Computed values

Ir4Pd3Au3 (space group Pmmn), 2 + 2 superlattice
functional: GGA-PBEsol
average distance between Au and its 12 nearest neighbours: 2.808 Å

orthorhombic Fe-Co-Ag-Au compound Fe₄Co₂AgAu (space group Pmmm), superlattice, 1/1 stacking
functional: GGA-PBE
average distance between Au and its 12 nearest neighbours: 2.740 Å